r2SCAN on PBEsol geometries run on Mo in Im-3m, substitutional P on the Mo site at the 1/2⟨111⟩ 71° mixed dislocation, dislocation with b = 1/2⟨111⟩ lying along ⟨111⟩ in the (110) slip plane, defect–image distance 8.1 Å along the line (remark: this method missed its lab check in other metals) finished: binding energy to the dislocation (positive = attractive) = 1.78 eV